Calculated properties

Q: What does r2SCAN+rVV10 give for La4OsPtBr2 (P2/m, No. 10)?
A: The unscreened plasma energy of free electrons is 1.96 eV, the least unscreened plasma energy over polarisations is 0.80 eV, the lowest plasmon is 10.68 eV, the sunlight absorbed by an opaque piece is 59 %, the daylight through a 10 nm film is 49 % and the width of hyperbolic range is 0.02 eV.

Q: What does r2SCAN meta-GGA give for AgHg(CO3)2 (C2/c, No. 15)?
A: The energy above hull is 35 meV/atom, the cohesive energy is 4.50 eV/atom, the density is 5.86 g/cm³ and the formation energy with spin-orbit coupling is -0.933 eV/atom.

Task: estimate the r2SCAN+U result for Ra2Cu2VF12 (P-1, No. 2).
Answer: other spins edge below the valence band top 0.89 eV and other spins edge above the conduction band bottom 0.75 eV

Task: estimate the r2SCAN meta-GGA result for Fe3Pt12Ga (P4/mmm, No. 123).
Answer: field gradient Vzz (Ga) 0.31 ×10²¹ V/m², field gradient's asymmetry (Ga) 0.85, quadrupole coupling size (Ga) 1.29 MHz and highest NQR line (Ga) 0.716 MHz

Q: What does r2SCAN+U give for Cs2UMo3O12 (P2/c, No. 13)?
A: The mean electron effective mass is 1.30 m_e.

Q: What does r2SCAN meta-GGA give for Zr5PtZn4 (P4/mmm, No. 123)?
A: The states at the Fermi level per eV per atom of its element (Zr 4d) is 0.90, the states at the Fermi level per eV per atom of its element (Pt 5d) is 0.50 and the states at the Fermi level per eV per atom of its element (Zn 3d) is 0.010.

Task: estimate the r2SCAN meta-GGA result for Y3Au7Si4 (C2/m, No. 12).
Answer: formation energy -0.63 eV/atom

Q: What does r2SCAN+rVV10 give for C11H12Cl2N2OS (P-1, No. 2)?
A: The quadrupole coupling size (S) is 33.7 MHz and the highest NQR line (S) is 18.6 MHz.

Q: What does r2SCAN meta-GGA give for Y3Ir2AuZn3 (P-62m, No. 189)?
A: The wavelength (dip in reflectance) is 510 nm and the reflectance (dip in reflectance) is 49 %.

Q: What does r2SCAN meta-GGA give for CaPbMo2O8 (P-3m1)?
A: The volume is 17.9 Å³/atom.

Task: estimate the r2SCAN+rVV10 result for Pd2VTe6 (C2/m, No. 12).
Answer: electrons per atom (filled shells, Te 5p) 4.2 and band centre from the Fermi level (filled shells, Te 5p) -3.05 eV

Task: estimate the r2SCAN meta-GGA result for LaNi3Ga4 (P4/mmm).
Answer: permittivity at 633 nm (ε1) -7.1 and permittivity at 633 nm (ε2) 15

Q: What does r2SCAN shifted to the HSE06 gap give for RaCaSn (Pnma, No. 62)?
A: The refractive index at long wavelengths is 3.80, the electronic permittivity is 14.4, the refractive index at 589 nm is 3.62, the birefringence at long wavelengths is 0.127, the birefringence at 589 nm is 0.157 and the onset of direct absorption at 1 per μm is 0.73 eV.

Task: estimate the r2SCAN+rVV10 result for K2Al2Si3S10 (Fdd2, No. 43).
Answer: electrons per atom (filled shells, K 3p) 6.0, band centre from the valence band top (filled shells, K 3p) -12.81 eV, electrons per atom (filled shells, Al 3p) 1.6, electrons per atom (filled shells, Si 3p) 2.2, electrons per atom (filled shells, S 3p) 4.7 and band centre from the valence band top (filled shells, S 3p) -2.15 eV

Task: estimate the r2SCAN meta-GGA result for SrZn(SeO3)2 (P21/c).
Answer: elastic constant (C44) 19.4 GPa, elastic constant (C55) 19.0 GPa, elastic constant (C66) 25.5 GPa, elastic constant (C15) -4.2 GPa, elastic constant (C25) -2.5 GPa and elastic constant (C35) -15.5 GPa

Q: What does HSE06 hybrid DFT give for LiAcRuH6 (P-6m2, No. 187)?
A: The theoretical band gap is 0.99 eV.

Q: What does r2SCAN meta-GGA give for NiIn2 (Fddd, No. 70)?
A: The wavelength (dip in reflectance) is 660 nm and the reflectance (dip in reflectance) is 49 %.

Q: What does r2SCAN+rVV10 give for K3H2At3 (P-1)?
A: The volume is 38.9 Å³/atom.

Q: What does r2SCAN+U give for Cr(SeO3)2 (P21/c)?
A: The elastic constant (C46) is 8.2 GPa.

Q: What does HSE06 hybrid DFT give for NaCuPd2F8 (P-1, No. 2)?
A: The theoretical least direct gap is 1.02 eV.

Task: estimate the r2SCAN meta-GGA result for CaRh4Ga6 (P-6m2).
Answer: plasma frequency 4.08 eV, rms Fermi velocity 5.72 ×10⁵ m/s, resistivity times mean free path 18.2 ×10⁻¹⁶ Ω m², lowest plasma frequency 2.97 eV, highest plasma frequency 5.69 eV and resistivity times mean free path along best axis 10.0 ×10⁻¹⁶ Ω m²

Task: estimate the r2SCAN+rVV10 result for V2WS6 (C2/m, No. 12).
Answer: states at Fermi level with spin-orbit coupling 0.24 per eV per atom and cohesive energy with spin-orbit coupling 4.91 eV/atom

Task: estimate the r2SCAN meta-GGA result for RbCaScF6 (Imma, No. 74).
Answer: distance to the next valence band 0.00 eV

Q: What does HSE06 hybrid DFT give for HfAsTe (Immm, No. 71)?
A: The theoretical band gap with spin-orbit coupling is 0.00 eV.

Task: estimate the r2SCAN meta-GGA result for Hf2InN (R-3m, No. 166).
Answer: elastic constant (C11) 287 GPa, elastic constant (C12) 66.9 GPa, elastic constant (C13) 103 GPa, elastic constant (C33) 250 GPa, elastic constant (C44) 76.1 GPa and elastic constant (C14) 24.5 GPa

Task: estimate the r2SCAN+U result for Sr6FeRu2O12 (C2/m, No. 12).
Answer: electrons per atom (filled shells, Fe 3d) 5.7, band centre from the Fermi level (filled shells, Fe 3d) -6.75 eV, electrons per atom (filled shells, Ru 4d) 5.7, band centre from the Fermi level (filled shells, Ru 4d) -4.82 eV, electrons per atom (filled shells, O 2p) 5.2 and band centre from the Fermi level (filled shells, O 2p) -3.78 eV

Q: What does r2SCAN meta-GGA give for AgPdRhO4 (Imma)?
A: The theoretical band gap is 0.27 eV.

Q: What does r2SCAN meta-GGA give for Co4NiIn5 (P4/mmm)?
A: The shear modulus is 61.9 GPa, the Young's modulus is 157 GPa, the Poisson ratio is 0.27, the density is 9.51 g/cm³, the hydrostatic bulk modulus is 114 GPa and the universal anisotropy index is 0.50.

Q: What does r2SCAN meta-GGA give for Zr6NiTe2 (P-62m, No. 189)?
A: The plasma frequency is 2.84 eV, the rms Fermi velocity is 3.68 ×10⁵ m/s, the resistivity times mean free path is 23.4 ×10⁻¹⁶ Ω m², the lowest plasma frequency is 1.00 eV, the highest plasma frequency is 4.70 eV and the resistivity times mean free path along best axis is 8.57 ×10⁻¹⁶ Ω m².

Task: estimate the r2SCAN meta-GGA result for Ba3BiZr2O9 (P-3m1).
Answer: plasma frequency 0.25 eV, rms Fermi velocity 1.54 ×10⁵ m/s, lowest plasma frequency 0.24 eV, highest plasma frequency 0.26 eV and spin polarisation of current -17 %

Q: What does r2SCAN+rVV10 give for Ca6Pb2NCl (Fm-3m, No. 225)?
A: The electron density of states mass is 0.33 m_e, the effective density of conduction states at 300 K is 4.8e+18 per cm³, the distance to the next conduction band is 0.00 eV, the hole mass is 0.085 m_e, the hole density of states mass is 0.27 m_e and the effective density of valence states at 300 K is 3.5e+18 per cm³.

Q: What does r2SCAN+rVV10 give for Rb5NbS4F2 (Amm2)?
A: The electrons per atom (filled shells, F 2p) is 5.9 and the band centre from the valence band top (filled shells, F 2p) is -2.56 eV.